First-principles data

Crystal & Symmetry & System & Theory & Remark & Isotropic hyperfine parameter a for ²⁷Al [MHz] & Axial part b of the aluminum-27 hyperfine interaction (A∥ = A_iso + 2b) [MHz] \\
\hline
wurtzite AlN & P63mc & Hg on Al's site, charge +1, spin 1, about Cs symmetry, nucleus: Al with 4 N at 1.87 to 1.89 Å, 1.89 Å from the atom with the most spin, mean of 2 alike & r2SCAN on HSE06 geometries & the isotropic part lacks core polarization & -11.4 & 0.33 \\
corundum (Al₂O₃) & - & N_{O}–Cuᵢ, charge +1, spin 1/2, about C1 symmetry, nucleus: Al with 5 O at 1.83 to 2.12 Å and 1 N at 1.88 Å, 2.8 Å from the atom with the most spin & DFT-HSE06 & the isotropic part lacks core polarization & -7.51 & 0.56 \\